First-principles data

| formula | space group | method | result |
|---|---|---|---|
| PtPdCuS₃ | Imm2 | r2SCAN | ΔEf -0.41 eV/atom |
| PdCs₂P₂ | Cmcm | PBE | magnetic moment 0.00 μB/atom |